First-principles data

HSE06 (partly with r²SCAN force constants) + T-matrix and Boltzmann transport predicts that Co on the Zn site (CoZn) in rhombohedral GaInZnO4 [No. 160] (ordered supercell, q = 0, 3 unpaired spins, defect density 1e20 cm⁻³) (remark: the same calculation in r2SCAN missed its lab check; leaves out scattering by the defect's spin or reorientation; the real, disordered material conducts heat much less well) has a mean phonon-defect scattering rate at 0.5 THz (force-constant perturbation only) of 0.00019 ns⁻¹, a mean phonon-defect scattering rate at 1 THz (force-constant perturbation only) of 0.0039 ns⁻¹, a mean phonon-defect scattering rate at 1.5 THz (force-constant perturbation only) of 0.025 ns⁻¹, a mean phonon-defect scattering rate at 2 THz (force-constant perturbation only) of 0.081 ns⁻¹, a mean phonon-defect scattering rate at 3 THz (force-constant perturbation only) of 2.2 ns⁻¹ and a mean phonon-defect scattering rate at 4 THz (force-constant perturbation only) of 1.6 ns⁻¹.
ωB97M-V//ωB97X-D3(BJ) predicts that the gas-phase dissociation Ni(OH)(iPr-amd)⁻ → Ni(OH)⁻ + iPr-amd (iPr-amd: N,N'-diisopropylacetamidinato) (remark: not checked against measurements; a ground state's spin is unsure) has a ΔE_diss(0 K) of 3.70 eV.
LDA gives Al-doped rutile TiO2 with 2 Al replacing Ti and 1 O vacancy per 8 formula units (lowest-energy config. found, fully strained (101) epi film on RuO2, SG P1) (remark: not checked against measurements; the film keeps a shear from its dopants' order) an in-plane epitaxial strain applied through basal lattice constant a (positive for tension) of -1.63 % and an imposed in-plane lattice strain via the c-axis length (+ = tensile) of 5.13 %.
DD-PBE0 on HSE06 geometries gives the F–Ti complex (FO–TiHf) in monoclinic HfO2 [No. 14] (charge -1, spin 1, on the O site with 3 Hf at a mean 2.08 Å, about C1 symmetry, nucleus: Ti with 6 O at 2.13 to 2.34 Å and 1 F at 2.22 Å, part of the defect and with the most spin) a site spin magnetisation (Voronoi-cell integration) of 1.638 electrons.
optB88-vdW//rev-vdW-DF2 gives Co(CH2CHCH2)(CO)3 on Si-terminated CoSi2(111) with 5.4 preadsorbed CH3 per nm² (A = 1.49 nm²) (remark: the same calculation in rev-vdW-DF2 missed its lab check on clean surfaces; the surface itself rearranges) a binding energy to the surface (negative if bound) of -1.84 eV.
LAK on r²SCAN geometries predicts that an O atom (bonded to 2 Ga and 1 Zn; 2.84 Å from the defect) at interstitial H (charge -1; as H on metal; nearest metals Zn at 1.6 Å, In at 2.2 Å, Zn at 2.6 Å, Ga at 2.7 Å and Ga at 3.1 Å) in amorphous oxide with a metal composition of In:Ga:Zn = 1:3:6 (remark: such values missed their lab check; a learned potential made the glass; usually not the lowest form at this charge; includes a lasting rearrangement of the glass) has a C_Q(¹⁷O) of 5.35 MHz.
HSE06 gives Co on the Ti site (CoTi) in antiferrodistortive TiSrO3 (charge +1, spin 1, about C1 symmetry, nucleus: O with 1 Ti at 1.88 Å, 1 Co at 1.99 Å and 3 Sr at 2.68 to 2.77 Å, 1.99 Å from the atom with the most spin) (remark: a lower, rearranged state exists; some of the distortion may be the host's own) a ¹⁷O A-tensor eigenvalue of smallest magnitude of -5.46 MHz, an intermediate-magnitude principal value of the ¹⁷O hyperfine tensor of -6.80 MHz, a ¹⁷O HFC principal value Aii (greatest in magnitude) of -7.27 MHz and a core spin-polarisation contribution to A_iso(¹⁷O) of -1.28 MHz.
ωB97X-D3(BJ) gives the transition state of the gas-phase reaction Ru(C2H5)Cp(CO)2 + Si(OH)2(OSiH3)2 → Ru(OSi(OH)(OSiH3)2)Cp(CO)2 + C2H6 (singlet path, step 1 of 2; second reactant: a molecular model of a geminal silanol; surface modeled: silica) a Ru–C distance (bond broken in the reaction) of 2.37 Å, a Mayer bond order of the reaction's scissile Ru–C bond of 0.51, a H–O distance (bond broken in the reaction) of 1.51 Å, a Mayer bond order of the reaction's scissile H–O bond of 0.19, a Ru–O distance (bond formed in the reaction) of 3.01 Å and a Ru-O Mayer bond order (bond formed by the reaction) of 0.03.
ωB97X-D3(BJ) gives gaseous Hf(NMe2)3(OAc)⁺ (doublet, cation of: (acetato)tris(dimethylamido)hafnium) a maximum Hirshfeld spin population on a single dimethylamido ligand of 0.92 and a Hirshfeld spin population on the acetato ligand of 0.00.
harmonic transition-state theory on r²SCAN+rVV10//rev-vdW-DF2 predicts that the reaction SiH3N(CH3)2* → N(CH3)2* + SiH3* on Ru/Si-terminated CsCl-type RuSi(110) precovered with 3.1 PF3 per nm² (A = 0.97 nm²) (remark: the same calculation in rev-vdW-DF2 missed its lab check on clean surfaces' barriers; the surface itself rearranges; no saddle was found on the path; may be too fast, as any rise to the separated fragments isn't counted) has a log10 kf(200 °C) in s⁻¹ of 2.1, a log10 kf(300 °C) in s⁻¹ of 4.0, a log10 kf(400 °C) in s⁻¹ of 5.3 and a log10 γ (reaction probability per gas-phase collision with the surface, no blocking by the layer, 300 °C) of -0.1.
r²SCAN predicts that a Ga atom (bonded to 4 O; 3.83 Å from the defect) at an O vacancy holding one H (charge +1; as H on metal; the missing O was bonded to 2 In and 2 Zn; nearest metals Zn at 2.0 Å, In at 2.1 Å, In at 2.1 Å, Ga at 3.7 Å and Ga at 3.7 Å) in amorphous oxide with a metal composition of In:Ga:Zn = 5:1:6 (remark: not checked against measurements; a learned potential made the glass; includes a lasting rearrangement of the glass; without the cell's charged background, about 0.2 eV higher per unit of positive charge; with the core hole its sign may differ) has an initial-state Ga 1s binding energy relative to the average for gallium in the defect-free film of 0.18 eV and a Ga 1s binding energy shift in the initial-state approximation, relative to the same atom without the defect of 0.21 eV.
B3LYP-D4/C-PCM predicts that the fifth transition state in the aqueous cleavage of the Si-O bond of SiF3-OAl(OH)2(H2O) (a cluster model of a silicate of Al) by H3PO4 (3 further explicit waters, etchant at 1 mol/L, associative path; at this point: Si-O breaks and H transfer) has a d(Si–O) for the bond to the leaving group of 2.851 Å and an imag. freq. (abs. value) of 562 cm^-1.